Calculated properties

formula	space group	case	method	remark	result
ordered GeSe0.75S0.25	P-1, No. 2	Ga atom occupying a Ge lattice site (Ga_Ge), ordered alloy, Wyckoff site 2i with 1 S and 2 Se neighbors at an average distance of 2.53 Å, chemical potentials of the pure elements	r2SCAN+rVV10 with HSE06 band edges	not checked against measurements	defect formation energy E^f for a mid-gap Fermi level -0.22 eV; ground-state defect charge for E_F − E_V = E_g/2 -1 e
ordered Mg0.125Zn0.875Se	F-43m, No. 216	Be atom occupying a Mg lattice site (Be_Mg), ordered alloy, elemental reference states for all atomic chemical potentials	rev-vdW-DF2 with HSE06 band edges	not checked against measurements	defect formation energy E^f for a mid-gap Fermi level 0.80 eV; ground-state defect charge for E_F − E_V = E_g/2 0.00 e
ordered Ga0.25Al0.75P	P-43m, No. 215	Cd atom occupying an Al lattice site (Cd_Al), ordered alloy, elemental reference states for all atomic chemical potentials	HSE06	not checked against measurements	defect formation energy E^f for a mid-gap Fermi level 1.77 eV; ground-state defect charge for E_F − E_V = E_g/2 -1 e; formation energy in the -1 charge state with the Fermi level at the valence band maximum 2.92 eV
rutile germanium(IV) oxide	-	W atom occupying a Ge lattice site (W_Ge), chemical potentials referenced to the elemental phases	rev-vdW-DF2 with HSE06 band edges	not checked against measurements	defect formation energy E^f for a mid-gap Fermi level -1.05 eV; ground-state defect charge for E_F − E_V = E_g/2 2 e